Calculated properties

When a surface Hf atom (bonded to 5 O and F, and to Cl of the adsorbate; 3.3 Å below the adsorbate-free surface's top heavy atom) beside intact adsorbed AlMe2Cl on amorphous HfO2 with 6.7 F per nm² (coverage 0.84 per nm²) is calculated with r²SCAN ΔSCF on r²SCAN+rVV10 geometries (remark: its lab check passed, but had no case like this; one small patch, and a learned potential made the glass; the surface is metastable, as it has a lower form; less sure for a transition metal in a compound), the core-level Hf 4f7/2 binding-energy shift (relative to the substrate's own line) is 0.82 eV, the initial-state part of the Hf 4f7/2 shift (relative to the substrate's own line) is 0.78 eV and the final-state (screening) part of the Hf 4f7/2 shift (relative to the substrate's own line) is 0.04 eV.